{"compound": "SiClCH3 adsorbed on Si-terminated ZrSi2(021) (axes c < a < b)", "method": "r2SCAN+rVV10//rev-vdW-DF2", "remark": "the same calculation in rev-vdW-DF2 missed its lab check", "formation energy (against CH4(g), SiH4(g), HCl(g) and H2(g)) [eV]": -1.61}
{"compound": "the gas-phase reaction WOBr4 → WBr4 + O", "method": "r2SCAN-D4//PBE0-D3(BJ)", "remark": "not checked against measurements", "bond dissociation enthalpy at 298 K [kJ/mol]": 590.2}
{"compound": "polar orthorhombic (Pca21) ZrO2 with La on 12.5% of the cation sites and F on 6.25% of the anion sites", "system": "stress-free, one quasi-random Zr28La4O60F4 cell, single domain, axis 1 the long one and 3 along the polarization as counted from fluorite", "method": "LDA", "remark": "not checked against measurements", "piezoelectric constant d33 [pm/V]": -2.9, "piezoelectric constant d31 [pm/V]": -1.0, "piezoelectric constant d32 [pm/V]": -2.0, "piezoelectric constant d15 [pm/V]": -1.1, "piezoelectric constant d24 [pm/V]": 8.7, "piezoelectric constant d33,f of a clamped film (along c) [pm/V]": -3.99}
{"compound": "HfCp(NMe2)3 adsorbed on amorphous Si3N4 with 4.3 NH2 and 4.3 NH per nm²", "system": "not dissociated, surface concentration 0.86E14 cm-2", "method": "HSE06-D3//r2SCAN+rVV10", "remark": "not checked against measurements; one small patch, and a learned potential made the glass; the surface is metastable, as it has a lower form", "adsorption energy (negative if bound) [eV]": -1.15}
{"compound": "amorphous HfO2 with 6.7 OH per nm²", "system": "tetrakis(ethylmethylamido)hafnium adsorbed on a full inhibitor layer of aniline (bound by aniline + OH* → C6H6N* + H2O; 4.2 per nm²), 1.19 nm² cell, gas at 10 Pa", "method": "transition-state theory on optB88-vdW//r2SCAN+rVV10", "remark": "not checked against measurements; crowded by its periodic images; one patch of a glass that a learned potential made; with estimated vibrations", "log10 of the equilibrium fractional coverage by the intact molecule, ignoring reactions (250 °C)": -6.6}
{"compound": "interstitial O in a-InGaZnO₄ at a reduced density of 4.75 g/cm³", "system": "site with a peroxide configuration at q = 0, O–Ga = 1.91 Å and O–In = 2.21 Å on one O, O–Zn = 2.06 Å and O–In = 2.22 Å on the other", "method": "HISS", "remark": "a learned potential made the glass; not checked against measurements, and a related check on crystals missed; a single hole may be bound too weakly; one site in one model; a lower form of another sort isn't counted", "effective correlation energy U [eV]": -0.63}
{"compound": "CuAu-I ordered In₀.₅Ga₀.₅As", "space_group": "P4̄m2", "system": "platinum-on-gallium substitution (Pt(Ga)), μ_tot(q = 0) = 1 μB, μ_tot(q = -1) = 0 μB", "method": "r2SCAN", "remark": "one charge would lose its carrier to a band; such barriers missed their lab check, and real ones can be far lower", "classical capture barrier from the configuration-coordinate curves (electron capture at charge 0) [eV]": 0.10, "Marcus capture barrier (electron capture at charge 0) [eV]": 0.10, "Marcus capture barrier (hole capture at charge -1) [eV]": 0.15}
{"compound": "bare Al(111) surface", "system": "C atom (in CH3; bonded to 3 H, and to Al of the surface) of the adsorbed product of the step SiMe3* → SiMe2* + Me* (earlier: SiMe3(NMe2) dissociates at its bond to NMe2), adsorbed at an areal density of 0.91/nm²", "method": "r2SCAN on r2SCAN+rVV10 geometries", "remark": "the product may have lower forms", "Bader charge of C (ground state) [e]": -0.69, "Bader charge of C (with the core hole, counting its charge) [e]": -1.34, "adsorbate's gain of Bader electrons with the core hole (which overstates the charge transfer)": 0.46}
{"compound": "gas-phase dissociation TiCl4(NCMe)⁺ → TiCl4 + MeCN⁺", "system": "NCMe: acetonitrile", "method": "ωB97M-V//ωB97X-D3(BJ)", "remark": "not checked against measurements", "dissociation energy at 0 K [eV]": 2.72}
{"compound": "missing N atom near the interface of an Al₂O₃ film on Al₀.₂₅Ga₀.₇₅N(0001)", "system": "4.0 Å into the Al0.25Ga0.75N from interface 1, the Ga face, (0001), of Al0.25Ga0.75N against Al2O3, total charge +2, reaction: H in the N vacancy → the vacancy + H on a nearby anion", "method": "r2SCAN", "remark": "one path at one site in one model; the products have a lower arrangement; only H's modes are counted; not checked against measurements", "zero-point correction to the forward barrier (with hydrogen) [eV]": -0.003, "zero-point correction to the forward barrier (with deuterium) [eV]": -0.002, "zero-point correction to the reverse barrier (with hydrogen) [eV]": -0.152, "zero-point correction to the reverse barrier (with deuterium) [eV]": -0.108, "zero-point correction to the reaction energy (with hydrogen) [eV]": 0.149, "zero-point correction to the reaction energy (with deuterium) [eV]": 0.105}
{"compound": "InGaZnO4 (R3m) with H on 1.56% of the O sites (7.7×10²⁰ cm⁻³)", "system": "crystal with Ga and Zn in separate layers, periodic array of neutral dopants, site beside 1 Ga and 3 Zn, at the undoped r2SCAN lattice, no spin-orbit coupling", "method": "LAK on r2SCAN geometries", "remark": "not checked against measurements", "shift of the valence band edge on doping (aligned at the host's cores) [eV]": -0.055, "spectral weight kept by the valence band edge [%]": 86, "share of the valence band edge on H [%]": 0.0, "shift of the conduction band edge on doping (aligned at the host's cores) [eV]": 0.096, "spectral weight kept by the conduction band edge [%]": 95, "share of the conduction band edge on H [%]": 1.2}
{"compound": "rhombohedral alumina", "space_group": "R3̄c", "system": "corundum structure, uniaxial tension along [101̄1], all other stress components relaxed", "method": "r2SCAN", "volume change (at 1% tensile strain) [%]": 0.6, "volume change (at 2.5% tensile strain) [%]": 1.5, "volume change (at 5% tensile strain) [%]": 3.0, "volume change (at 7.5% tensile strain) [%]": 4.5, "volume change (at 10% tensile strain) [%]": 6.2, "volume change (at 12.5% tensile strain) [%]": 8.1}
{"compound": "gas-phase reaction SeH(NHtBu) → SeH(NH2) + Me2C=CH2", "method": "PBE0-D3(BJ)", "remark": "not checked against measurements", "activation enthalpy at 298 K (one step) [kJ/mol]": 250.5, "activation entropy at 298 K and 1 bar (one step) [J/(mol K)]": 6}
{"compound": "bare Co(0001)", "system": "O atom (bonded to C, and to 2 Co of the surface) of intact adsorbed acetic acid, coverage 1.19 per nm²", "method": "r2SCAN ΔSCF on r2SCAN+rVV10 geometries", "remark": "not checked against measurements", "core-level O 1s binding-energy shift (relative to O bonded to C in gaseous AcOH, after adding the adsorbate-free surface's work function) [eV]": -0.51, "initial-state part of the O 1s shift (relative to O bonded to C in gaseous AcOH, after adding the adsorbate-free surface's work function) [eV]": 3.08, "final-state (screening) part of the O 1s shift (relative to O bonded to C in gaseous AcOH, after adding the adsorbate-free surface's work function) [eV]": -3.59}
{"compound": "gas-phase reaction Ru(C6H6) + Si(OH)4 → RuH(OSi(OH)3)(C6H6)", "system": "second reactant: a molecular model of a silanol, in a model with no Si-H; surface modeled: silica", "method": "PBE0-D3(BJ)//ωB97X-D3(BJ) (ωB97X-V for some structures)", "remark": "not checked against measurements; another of the model's groups binds in the highest saddle, which may lie too low", "activation enthalpy at 298 K (from separated reactants, singlet path) [kJ/mol]": -19.3}
{"compound": "TiN(111), with a full layer of O in the places of the next N, and H on one O in three, carrying the product of O-H* + RuCp2 → O-Ru(C5H5)* + CpH", "system": "reaction Ru(C5H5)* + H2 → RuH(C5H5)* + H* (with that H on an atom that held the fragment), A = 0.93 nm², P = 10 Pa", "method": "transition-state theory on optB88-vdW//r2SCAN+rVV10", "remark": "not checked against measurements", "Arrhenius activation energy of the reaction from the adsorbed state (250 °C) [eV]": 0.75, "log10 of the rate constant of the reaction from the adsorbed state in s⁻¹ (250 °C)": 4.5, "log10 of the forward rate per site in s⁻¹, ignoring the reverse reaction (250 °C)": -3.7}